Si–C bond cleavage in the SiC or SiCO cluster model SiF3-CH2SiH3 by F⁻ in aqueous solution, 3 added explicit waters, c(etchant) = 1 mol/L, along the associative path / B3LYP-D4/C-PCM (remark: this method missed its lab check) / Gibbs free energy increase at 25 °C between the two points that define the ωB97M-V barrier: 137.2 kJ/mol
zb-GaN:Sc with Sc on 33.3% of cation sites, fully relaxed, single Ga32Sc16N48 SQS / DFT (r2SCAN) (remark: not checked against measurements) / relative energy with respect to the wurtzite phase: 69.0 meV per formula unit